Calculated properties

| Formula | Case | Theory | Remark | Result |
|---|---|---|---|---|
| reaction Si2Cl6* → SiCl2SiCl3* + Cl* on Si-terminated PtSi(011) (axes b < a < c) precovered with 3.8 PF3 per nm² | 1.58 nm² surface supercell | harmonic transition-state theory on optB88-vdW//rev-vdW-DF2 | the same calculation in rev-vdW-DF2 missed its lab check on clean surfaces' barriers; the layer has a lower arrangement that the search missed; the surface itself rearranges; DFT didn't follow the whole path; may be too fast, as any rise to the separated fragments isn't counted | log10(k$_{f}$/s⁻¹) at 200 °C 3.7; log10(k$_{f}$/s⁻¹) at 300 °C 5.0; log10(k$_{f}$/s⁻¹) at 400 °C 5.9; log10 of the reactive uptake coefficient at 300 °C, excluding site blocking by the layer -6.2 |
| dissociation step *CH$_{3}$NC(CH$_{3}$)(O)NCH$_{3}$ → *CH$_{3}$NC(CH$_{3}$)O + *CH$_{3}$N on the (111) facet of Cu | - | harmonic transition-state theory on r2SCAN+rVV10//rev-vdW-DF2 | the same calculation in rev-vdW-DF2 missed its lab check on barriers | log10(k$_{f}$/s⁻¹) at 200 °C 10.6; log10(k$_{f}$/s⁻¹) at 300 °C 11.1; log10(k$_{f}$/s⁻¹) at 400 °C 11.5; log10 of the reverse reaction rate per site in s⁻¹ at unit coverages and 300 °C -4.0 |
| elementary step BHOC(CF$_{3}$)(CHC(CF$_{3}$)(O))* → BH* + hfac* over Rh(100) | hfac: hexafluoroacetylacetonate | harmonic transition-state theory on RPBE//rev-vdW-DF2 | further bonds break past the saddle | log10(k$_{f}$/s⁻¹) at 200 °C 5.0; log10(k$_{f}$/s⁻¹) at 300 °C 6.4; log10(k$_{f}$/s⁻¹) at 400 °C 7.3; log10 of the reverse reaction rate per site in s⁻¹ at unit coverages and 300 °C 2.2 |
| dissociation of adsorbed HCO into adsorbed CH and O on O-precovered Mo(110) (10.7 O atoms per nm²) | 1.12 nm² surface supercell | harmonic transition-state theory on r2SCAN+rVV10//rev-vdW-DF2 | the same calculation in rev-vdW-DF2 missed its lab check on clean surfaces' barriers; the layer has a lower arrangement that the search missed | log10(k$_{f}$/s⁻¹) at 200 °C 6.3; log10(k$_{f}$/s⁻¹) at 300 °C 7.4; log10(k$_{f}$/s⁻¹) at 400 °C 8.2; log10 of the reverse reaction rate per site in s⁻¹ at unit coverages and 300 °C -5.1 |
| loss of one H atom from adsorbed (CH3)2NNH2 to the Ir(111) surface, leaving CH3N(CH2)NH2* and H*, at a PF3 precoverage of 2.9 per nm² | A = 1.03 nm² | harmonic transition-state theory on rev-vdW-DF2 | this method missed its lab check on clean surfaces' barriers; may be too fast, as any rise to the separated fragments isn't counted | log10(k$_{f}$/s⁻¹) at 200 °C 4.2; log10(k$_{f}$/s⁻¹) at 300 °C 5.7; log10(k$_{f}$/s⁻¹) at 400 °C 6.8 |
| the reaction Al(dmap)Cl* → AlCl* + dmap* on Al/Cu-terminated η2-CuAl(001) (axes b < c < a) | dmap: 1-dimethylamino-2-propoxide | harmonic transition-state theory on RPBE//rev-vdW-DF2 | DFT didn't follow the whole path | log10(k$_{f}$/s⁻¹) at 200 °C -0.6; log10(k$_{f}$/s⁻¹) at 300 °C 1.8; log10(k$_{f}$/s⁻¹) at 400 °C 3.4; log10 of the reverse reaction rate per site in s⁻¹ at unit coverages and 300 °C 7.2 |
| 1-dimethylamino-2-propoxide (dmap*) + HCOOH* → 1-dimethylamino-2-propanol (Hdmap*) + HCOO* on Ni(111) | Hdmap: 1-dimethylamino-2-propanol, dmap: 1-dimethylamino-2-propoxide | harmonic transition-state theory on rev-vdW-DF2 | this method missed its lab check on barriers; no saddle was found on the path | log₁₀(k$_{1}$/s⁻¹), forward step, per site with θ = 1 for each adsorbed reactant, T = 200 °C 8.4; log₁₀(k$_{1}$/s⁻¹), forward step, per site with θ = 1 for each adsorbed reactant, T = 300 °C 9.2; log₁₀(k$_{1}$/s⁻¹), forward step, per site with θ = 1 for each adsorbed reactant, T = 400 °C 9.8; log10 of the reverse reaction rate per site in s⁻¹ at unit coverages and 300 °C 9.8 |
| reaction AlH(CH3)2* → Al(CH3)2* + H* on Al-terminated RuAl(100) precovered with 1.9 tmm per nm² | 1.07 nm² cell, tmm: trimethylenemethane | harmonic transition-state theory on RPBE//rev-vdW-DF2 | - | log10(k$_{f}$/s⁻¹) at 200 °C -1.5; log10(k$_{f}$/s⁻¹) at 300 °C 1.1; log10(k$_{f}$/s⁻¹) at 400 °C 3.0; log10 of the reverse reaction rate per site in s⁻¹ at unit coverages and 300 °C 8.2; log10 of the reactive uptake coefficient at 300 °C, excluding site blocking by the layer -9.4 |
| reaction Ru(EtCp)(dmpd)* → Ru(EtCp)* + dmpd* on Ru(0001) precovered with 7.5 CO per nm² | 1.59 nm² cell, dmpd: 2,4-dimethylpentadienyl | harmonic transition-state theory on optB88-vdW//rev-vdW-DF2 | the same calculation in rev-vdW-DF2 missed its lab check on clean surfaces' barriers; the barrier may be too high, as the path starts above the reactants' lowest state; DFT didn't follow the whole path; may be too fast, as any rise to the separated fragments isn't counted | log10(k$_{f}$/s⁻¹) at 200 °C -6.3; log10(k$_{f}$/s⁻¹) at 300 °C -3.1; log10(k$_{f}$/s⁻¹) at 400 °C -0.8 |
| CH$_{3}$OH* → CH$_{3}$O* + H* on the Mo/Si-terminated (110) surface of tetragonal MoSi$_{2}$ | - | harmonic transition-state theory on optB88-vdW//rev-vdW-DF2 | the same calculation in rev-vdW-DF2 missed its lab check on barriers | log10(k$_{f}$/s⁻¹) at 200 °C 4.5; log10(k$_{f}$/s⁻¹) at 300 °C 5.9; log10(k$_{f}$/s⁻¹) at 400 °C 6.9; log10 of the reverse reaction rate per site in s⁻¹ at unit coverages and 300 °C 0.7; log10 of the reactive uptake coefficient per gas-surface collision at T = 300 °C -2.8 |
| the reaction Ni(iPr-amd)2* → Ni(CH3CH(CH2)NC(CH3)NCH(CH3)CH3)(iPr-amd)* + H* on Al/Ni-terminated NiAl(110) precovered with 2.4 CH3 per nm² | 1.64 nm² cell, iPr-amd: N,N'-diisopropylacetamidinate | harmonic transition-state theory on r2SCAN+rVV10//rev-vdW-DF2 | the same calculation in rev-vdW-DF2 missed its lab check on clean surfaces' barriers; DFT didn't follow the whole path; may be too fast, as any rise to the separated fragments isn't counted | log10(k$_{f}$/s⁻¹) at 300 °C 5.6; log10(k$_{f}$/s⁻¹) at 400 °C 6.8 |
| the reaction TiF4* → TiF3* + F* on Si-terminated C54-TiSi2(111) precovered with 5.9 I per nm² | 1.36 nm² cell | harmonic transition-state theory on optB88-vdW//rev-vdW-DF2 | the same calculation in rev-vdW-DF2 missed its lab check on clean surfaces' barriers; the layer has a lower arrangement that the search missed; the surface itself rearranges; a lower path, on which other bonds change too, may exist; DFT didn't follow the whole path; may be too fast, as any rise to the separated fragments isn't counted | log10(k$_{f}$/s⁻¹) at 200 °C -8.5; log10(k$_{f}$/s⁻¹) at 300 °C -5.3; log10(k$_{f}$/s⁻¹) at 400 °C -3.0; log10 of the reactive uptake coefficient at 300 °C, excluding site blocking by the layer -17.0 |
| reaction vtms* → Si(CH3)3* + CH2CH* on Al/Cu-terminated θ-CuAl2(101) | vtms: vinyltrimethylsilane, SiC5H12 | harmonic transition-state theory on rev-vdW-DF2 | this method missed its lab check on barriers; the surface itself rearranges | log10(k$_{f}$/s⁻¹) at 200 °C -0.6; log10(k$_{f}$/s⁻¹) at 300 °C 1.6; log10(k$_{f}$/s⁻¹) at 400 °C 3.2; log10 of the reverse reaction rate per site in s⁻¹ at unit coverages and 300 °C 1.8; log10 of the reactive uptake coefficient per gas-surface collision at T = 300 °C -8.8 |
| the reaction SiCl2N(CH3)2* → N(CH3)2* + SiCl2* on Co/Si-terminated CoSi2(110) | - | harmonic transition-state theory on r2SCAN+rVV10//rev-vdW-DF2 | the same calculation in rev-vdW-DF2 missed its lab check on barriers | log10(k$_{f}$/s⁻¹) at 200 °C 5.9; log10(k$_{f}$/s⁻¹) at 300 °C 7.2; log10(k$_{f}$/s⁻¹) at 400 °C 8.1; log10 of the reverse reaction rate per site in s⁻¹ at unit coverages and 300 °C 5.7 |
| surface reaction MoCl$_{4}$(ads) + SiCl$_{3}$(ads) → MoCl$_{3}$(ads) + SiCl$_{4}$(ads) on Si-terminated Mo$_{5}$Si$_{3}$(110) | - | harmonic transition-state theory on RPBE//rev-vdW-DF2 | a bond is so stretched that an adsorbate may be little more than its pieces; close to its periodic image, so may depend on the cell's size; the barrier may be far too high, as the path may not begin at the reactant's lowest pose; the path's real top is probably higher; only an estimate, as no saddle converged | log₁₀(k$_{1}$/s⁻¹), forward step, per site with θ = 1 for each adsorbed reactant, T = 200 °C -10.0; log₁₀(k$_{1}$/s⁻¹), forward step, per site with θ = 1 for each adsorbed reactant, T = 300 °C -6.0; log₁₀(k$_{1}$/s⁻¹), forward step, per site with θ = 1 for each adsorbed reactant, T = 400 °C -3.2 |
| dissociation of adsorbed SiH$_{2}$I$_{2}$ into SiH$_{2}$I* and I* on the Ru/Si-terminated (110) surface of CsCl-type RuSi at an extra Si precoverage of 14.4 nm⁻² | 0.97 nm² surface supercell | harmonic transition-state theory on rev-vdW-DF2 | this method missed its lab check on clean surfaces' barriers | log10(k$_{f}$/s⁻¹) at 200 °C 5.9; log10(k$_{f}$/s⁻¹) at 300 °C 7.1; log10(k$_{f}$/s⁻¹) at 400 °C 7.9; log10 of the reactive uptake coefficient per gas-surface collision at T = 300 °C -5.3 |
| splitting of surface-bound SiCl$_{3}$CH$_{2}$CHCH$_{2}$ into surface-bound SiCl$_{2}$CH$_{2}$CHCH$_{2}$ and one chlorine adatom on the nickel/silicon-terminated (010) face of NiSi (b the shortest axis, c the longest) | - | harmonic transition-state theory on RPBE//rev-vdW-DF2 | the saddle is mainly another motion than the bond's breaking | log10(k$_{f}$/s⁻¹) at 200 °C 4.1; log10(k$_{f}$/s⁻¹) at 300 °C 5.5; log10(k$_{f}$/s⁻¹) at 400 °C 6.5; log10 of the reverse reaction rate per site in s⁻¹ at unit coverages and 300 °C -0.8; log10 of the reactive uptake coefficient per gas-surface collision at T = 300 °C -8.2 |
| the reaction AlH(CH3)2Cl* → AlH(CH3)Cl* + CH3* on Al-terminated Ni2Al3(10-11) | - | harmonic transition-state theory on RPBE//rev-vdW-DF2 | - | log10(k$_{f}$/s⁻¹) at 200 °C 7.1; log10(k$_{f}$/s⁻¹) at 300 °C 7.9; log10(k$_{f}$/s⁻¹) at 400 °C 8.4; log10 of the reverse reaction rate per site in s⁻¹ at unit coverages and 300 °C 3.2 |
| Hf(NH)I* + H* → Hf(NH)* + HI* on HfN(100) (Hf/N termination) | - | harmonic transition-state theory on RPBE//rev-vdW-DF2 | freeing the products takes more than this barrier; probably too high; only an estimate, as no saddle converged; a reactant or product has no intact minimum | log₁₀(k$_{1}$/s⁻¹), forward step, per site with θ = 1 for each adsorbed reactant, T = 200 °C -19.5; log₁₀(k$_{1}$/s⁻¹), forward step, per site with θ = 1 for each adsorbed reactant, T = 300 °C -13.5; log₁₀(k$_{1}$/s⁻¹), forward step, per site with θ = 1 for each adsorbed reactant, T = 400 °C -9.3 |
| decomposition of SiH$_{2}$Br$_{2}$* to SiHBr$_{2}$* and H* on the Sc/Si-terminated (010) surface of ScSi indexed with c < a < b | - | harmonic transition-state theory on optB88-vdW//rev-vdW-DF2 | the same calculation in rev-vdW-DF2 missed its lab check on barriers; an adsorbate has partly split; it probably has a faster way to split; further bonds break past the saddle | log10(k$_{f}$/s⁻¹) at 200 °C 6.3; log10(k$_{f}$/s⁻¹) at 300 °C 7.5; log10(k$_{f}$/s⁻¹) at 400 °C 8.4; log10 of the reverse reaction rate per site in s⁻¹ at unit coverages and 300 °C 13.1 |